{"compound": "luzonite Ga0.75Al0.25As", "system": "Sr on the Al site, an ordered alloy", "method": "r²SCAN with HSE06 band edges", "remark": "a lower state may be missing; such peaks were too low in GaN; this method missed its lab check on levels", "emission peak if radiative (electron capture at charge 0) [eV]": 1.05}
{"compound": "ordered ZnSe0.25S0.75", "space_group": "P-43m", "system": "Al interstitial, an ordered alloy", "method": "r²SCAN with HSE06 band edges", "remark": "a lower state may be missing; the guest may have taken a host atom's site; such peaks were too low in GaN", "emission peak if radiative (hole capture at charge +1) [eV]": 1.11}
{"compound": "ordered Hf0.5Zr0.5O2", "space_group": "Cmmm", "system": "Mn on the Zr site", "method": "r²SCAN with HSE06 band edges", "remark": "such peaks were too low in GaN; this method missed its lab check on levels", "emission peak if radiative (electron capture at charge 0) [eV]": 1.80}
{"compound": "zircon (ZrSiO4)", "system": "P interstitial", "method": "r²SCAN with HSE06 band edges", "remark": "a lower state may be missing; such peaks were too low in GaN", "emission peak if radiative (hole capture at charge -1) [eV]": 2.64}
{"compound": "ordered In0.25Al0.75P", "space_group": "P-43m", "system": "Ir on the Al site, an ordered alloy", "method": "r²SCAN with HSE06 band edges", "remark": "such peaks were too low in GaN", "emission peak if radiative (electron capture at charge +1) [eV]": 1.29}
{"compound": "ordered Ga0.25Al0.75P", "space_group": "P-43m", "system": "Ce on the Ga site, an ordered alloy", "method": "r²SCAN with HSE06 band edges", "remark": "such peaks were too low in GaN; not checked against measurements", "emission peak if radiative (electron capture at charge +1) [eV]": 1.55}